Computed values

| Formula | Space group | Functional | C44 [GPa] | Isotropic Poisson ratio (VRH) | Speed of sound (longitudinal, polycrystalline) [km/s] | Polycrystalline shear wave velocity [km/s] | Elastic Debye temperature θD [K] |
|---|---|---|---|---|---|---|---|
| ScGaO3 | R32 | SevenNet-l3i5 (machine-learned potential) | 66.65 | 0.319 | 7.566 | 3.897 | 583.9 |